{"compound": "melt-quenched amorphous InGaZnO4 (quench rate 3 K/ps)", "system": "Zn atom (bonded to 4 O; 3.89 Å from the defect) at an O vacancy (charge 0; the missing O was bonded to 1 In and 2 Ga; nearest metals Ga at 1.5 Å, Ga at 1.7 Å, In at 2.4 Å, In at 3.2 Å and Ga at 3.6 Å)", "method": "LAK on r²SCAN geometries", "remark": "such values missed their lab check; a learned potential made the glass", "C_Q(⁶⁷Zn) [MHz]": 22.6}